At the PBEsol+DMFT level, TiFe$_3$Ga$_2$ in No. 123 shows a largest lasting moment of a d shell in the paramagnet of 1.066 μB, a largest instantaneous moment of a d shell of 1.959 μB and a mass enhancement of the quasiparticles of 1.971.
According to PBEsol+DMFT, CuMn3Ag2 in Pm has a largest lasting moment of a d shell in the paramagnet of 3.624 μB and a largest instantaneous moment of a d shell of 3.745 μB.
At the PBEsol+DMFT level, Sn$_2$VSSe$_5$ in No. 156 shows a largest lasting moment of a d shell in the paramagnet of 1.320 μB, a largest instantaneous moment of a d shell of 2.079 μB and a mass enhancement of the quasiparticles of 2.262.
According to PBEsol+DMFT, ZrVS3Se in Pm has a largest lasting moment of a d shell in the paramagnet of 0.963 μB, a largest instantaneous moment of a d shell of 1.930 μB and a mass enhancement of the quasiparticles of 1.780.
At the PBEsol+DMFT level, cubic LaNiO$_3$ shows a largest lasting moment of a d shell in the paramagnet of 0.481 μB, a largest instantaneous moment of a d shell of 1.320 μB and a mass enhancement of the quasiparticles of 2.488.
At the PBEsol+DMFT level, Ta2MoOs in Fm-3m shows a largest lasting moment of a d shell in the paramagnet of 0.000 μB, a largest instantaneous moment of a d shell of 1.657 μB and a mass enhancement of the quasiparticles of 1.027.
At the PBEsol+DMFT level, Hf$_3$MoC$_3$N in No. 38 shows a largest lasting moment of a d shell in the paramagnet of 0.181 μB, a largest instantaneous moment of a d shell of 1.744 μB and a mass enhancement of the quasiparticles of 1.093.
According to PBEsol+DMFT, CoReO4 in Cmmm has a largest lasting moment of a d shell in the paramagnet of 0.253 μB, a largest instantaneous moment of a d shell of 1.290 μB and a mass enhancement of the quasiparticles of 1.244.
According to PBEsol+DMFT, TiMn2Fe5 in I4/mmm (+3% biaxial strain in the (001) plane) has a largest lasting moment of a d shell in the paramagnet of 3.055 μB and a largest instantaneous moment of a d shell of 3.372 μB.
According to PBEsol+DMFT, BaCrS$_2$ in No. 129 (+3% biaxial strain in the (001) plane) has a largest lasting moment of a d shell in the paramagnet of 3.800 μB and a largest instantaneous moment of a d shell of 3.944 μB.
According to PBEsol+DMFT, CaRhN in No. 131 has a largest lasting moment of a d shell in the paramagnet of 0.097 μB, a largest instantaneous moment of a d shell of 1.230 μB and a mass enhancement of the quasiparticles of 1.116.
According to PBEsol+DMFT, RuAlC in P21/m has a largest lasting moment of a d shell in the paramagnet of 0.113 μB, a largest instantaneous moment of a d shell of 1.553 μB and a mass enhancement of the quasiparticles of 1.157.
According to PBEsol+DMFT, MnB$_2$ (manganese diboride) in No. 166 has a largest lasting moment of a d shell in the paramagnet of 0.424 μB, a largest instantaneous moment of a d shell of 1.904 μB and a mass enhancement of the quasiparticles of 1.517.
According to PBEsol+DMFT, CaV$_2$In$_4$ in No. 139 (on the lattice of CaTi2In4) has a largest lasting moment of a d shell in the paramagnet of 2.340 μB and a largest instantaneous moment of a d shell of 2.877 μB.
At the PBEsol+DMFT level, Nb$_2$FeCo$_2$ in No. 71 shows a largest lasting moment of a d shell in the paramagnet of 1.142 μB, a largest instantaneous moment of a d shell of 2.058 μB and a mass enhancement of the quasiparticles of 1.904.
According to PBEsol+DMFT, Zr$_3$Ru$_2$Fe in No. 123 (at 12 GPa) has a largest lasting moment of a d shell in the paramagnet of 0.312 μB, a largest instantaneous moment of a d shell of 1.691 μB and a mass enhancement of the quasiparticles of 1.307.
According to PBEsol+DMFT, YCr$_2$Si$_2$ in No. 139 (+2% biaxial strain in the (001) plane, other dimensions held) has a largest lasting moment of a d shell in the paramagnet of 1.857 μB, a largest instantaneous moment of a d shell of 2.675 μB and a mass enhancement of the quasiparticles of 3.717.
According to PBEsol+DMFT, Hf$_2$V$_3$Cu in No. 166 has a largest lasting moment of a d shell in the paramagnet of 0.352 μB, a largest instantaneous moment of a d shell of 1.958 μB and a mass enhancement of the quasiparticles of 1.260.
At the PBEsol+DMFT level, Mn$_6$Te$_5$S in No. 146 shows a largest lasting moment of a d shell in the paramagnet of 4.776 μB and a largest instantaneous moment of a d shell of 4.799 μB.
According to PBEsol+DMFT, MnAl$_2$ in No. 123 has a largest lasting moment of a d shell in the paramagnet of 1.144 μB, a largest instantaneous moment of a d shell of 2.183 μB and a mass enhancement of the quasiparticles of 2.550.
At the PBEsol+DMFT level, Cr5Co3 in Cmmm shows a largest lasting moment of a d shell in the paramagnet of 0.382 μB, a largest instantaneous moment of a d shell of 2.022 μB and a mass enhancement of the quasiparticles of 1.488.
According to PBEsol+DMFT, Cr$_3$Mg$_4$Al$_4$ in No. 8 (on the lattice of Cr3Al4In4) has a largest lasting moment of a d shell in the paramagnet of 3.883 μB and a largest instantaneous moment of a d shell of 4.031 μB.
At the PBEsol+DMFT level, MnPtFe6 in P-6m2 shows a largest lasting moment of a d shell in the paramagnet of 3.356 μB and a largest instantaneous moment of a d shell of 3.580 μB.
At the PBEsol+DMFT level, VO$_2$ (vanadium(IV) oxide) in No. 225 shows a largest lasting moment of a d shell in the paramagnet of 1.012 μB and a largest instantaneous moment of a d shell of 1.554 μB.
At the PBEsol+DMFT level, MnAgCuAl in No. 216 (-2% biaxial strain in the (001) plane) shows a largest lasting moment of a d shell in the paramagnet of 3.473 μB and a largest instantaneous moment of a d shell of 3.614 μB.
At the PBEsol+DMFT level, WTiO$_4$ in No. 109 shows a largest lasting moment of a d shell in the paramagnet of 0.086 μB, a largest instantaneous moment of a d shell of 1.223 μB and a mass enhancement of the quasiparticles of 1.055.
At the PBEsol+DMFT level, Sc$_2$Fe$_2$CoAl in No. 12 (+1% biaxial strain in the (100) plane) shows a largest lasting moment of a d shell in the paramagnet of 1.170 μB, a largest instantaneous moment of a d shell of 2.047 μB and a mass enhancement of the quasiparticles of 2.441.
According to PBEsol+DMFT, NaSr$_2$Fe$_2$N$_3$ in No. 15 (-4.5% uniaxial strain along [100], other dimensions held) has a largest lasting moment of a d shell in the paramagnet of 2.346 μB and a largest instantaneous moment of a d shell of 2.663 μB.
According to PBEsol+DMFT, CoIn$_8$ in No. 189 has a largest lasting moment of a d shell in the paramagnet of 0.171 μB, a largest instantaneous moment of a d shell of 1.374 μB and a mass enhancement of the quasiparticles of 1.181.
According to PBEsol+DMFT, WMo3S4Se2Te2 in P3m1 has a largest lasting moment of a d shell in the paramagnet of 0.057 μB, a largest instantaneous moment of a d shell of 1.759 μB and a mass enhancement of the quasiparticles of 1.086.
At the PBEsol+DMFT level, NbSe in P-6m2 shows a largest lasting moment of a d shell in the paramagnet of 0.137 μB, a largest instantaneous moment of a d shell of 1.753 μB and a mass enhancement of the quasiparticles of 1.147.
According to PBEsol+DMFT, BaCr$_2$O$_5$ in No. 59 has a largest lasting moment of a d shell in the paramagnet of 1.922 μB and a largest instantaneous moment of a d shell of 2.291 μB.